Calculated properties

At the ωB97M-V/SMD//B3LYP-D4 level, the first transition state of Ta-O bond breaking in the aqueous etching of Ta2O5 by H3PO4 (modeled with the TaO(OH)2-OTaO(OH)2 cluster) (6 further explicit waters, etchant at 1 mol/L, a path on which the metal first binds the new group; at this point: Ta-O forms) shows a WBI(Ta–O_leaving) of 0.92, a central Ta atomic charge (IAO) of 2.01 e, an IAO-derived partial atomic charge on the O being displaced of -0.79 e and a WBI of the forming Ta–O bond of 0.11.